First-principles data

Compound	Case	Functional	Remark	Initial-state O 1s binding-energy shift (relative to its element's mean in the defect-free film) [eV]	Initial-state O 1s binding-energy shift (relative to the same atom without the defect) [eV]
InGaZnO4 (amorphous, low density, 4.75 g/cm³)	O atom (bonded to 2 In and 1 Zn; 3.73 Å from the defect) at interstitial H (charge -1; as a hydroxyl; nearest metals Zn at 2.4 Å, In at 2.5 Å, Zn at 2.5 Å, Zn at 2.9 Å and Ga at 3.1 Å)	r²SCAN	not checked against measurements; a learned potential made the glass; metals trap two of the electrons, and in HSE06 such forms are almost never as stable as charge +1; without the cell's charged background, about 0.2 eV higher per unit of positive charge; with the core hole its sign may differ	-0.31	0.02